At the HISS+SOC level, RuSiTa (P2₁/m, No. 11) shows a calculated Eg of 0.00 eV. As measured, RuSiTa (oI36, Ima2) has a band gap of 0 eV (a metal, no gap).

According to r2SCAN+SOC, the (11-20) face of Al₆CuPt₃ (P3m1, No. 156) (d_slab = 6.3 Å) has a calculated Eg of 0.00 eV.

According to DFT-HSE06, the (100) face of BaGe₃Pt (I4mm, No. 107) (d_slab = 6.8 Å) has a work function Φ of 3.68 eV.

At the r2SCAN+SOC level, the point defect Pb_Sn in Sn₃Ti₅ (P6₃/mcm, No. 193) (on 1 of 12 sublattice sites) shows a density of electronic states g(E) within roughly 0.4 eV on either side of the Fermi level of 0.841 states/eV per atom.